rhombohedral CsAcSSe in R3m, neutral interstitial hydrogen atom, pure-element reservoirs, 28-atom supercell; r²SCAN; energy of formation: 1.8 eV